Simulation summary

According to r2SCAN, O replacing P at a full screw dislocation in indium phosphide (InP) in F-43m (Burgers vector 1/2⟨110⟩, line along ⟨110⟩, core structure: glide set, reconstructed with a double period, one defect per 16.7 Å of line) has a nearest-neighbor distance of O at the dislocation core, charge state +1 of 2.12 Å, a Löwdin atomic charge of O at the dislocation core (defect charge state +1) of -0.77 e, a distance of the lowest-energy site from the dislocation core centre, charge state +1 of 0.7 Å and an excess Voronoi volume, in the undecorated dislocation core, of the lowest-energy site for defect charge +1 of -3.9 %.